DFT results

Calculations on a single Ti adatom on Cu(111) under 3% of biaxial compression with r²SCAN+rVV10 yield an adatom–Cu bond length (shortest) at the lowest-barrier diffusion transition state of 2.45 Å, a saddle-point height over the outermost atom of the clean surface, lowest-energy hopping path of 1.93 Å, a net Bader charge at the saddle point of the lowest-energy hopping path of 1.00 e and an abs(ms) of the adatom from Hirshfeld partitioning, saddle point of the lowest-barrier hop of 1.90 μ_B.